a mean-field microkinetic model on optB88-vdW//rev-vdW-DF2 (worse than guessing on published processes) gives thermal ALD of Ru on Ru(0001) from Ru(C2H5)Cp(CO)2, then H2 (doses: 10 Pa for 2 s then 100 Pa for 10 s, with 5 s purges) (remark: this model missed its lab check; the model has no sink for the precursor's carbon, so any that stays limits growth; no growth of Ru, with solid C favoured; that may be false, as this functional puts deposition too far uphill; not yet steady) a net growth per cycle (GPC) of Ru at 100 °C of 0.00 atoms/nm².